Calculated properties

ScAuAg2 (space group I4/mmm) / MS-B86bl / formation energy -0.45 eV per atom
HfNb2Mo5 (space group I4/mmm) / PET-OMAD-S (machine-learned potential) / formation energy -0.06 eV per atom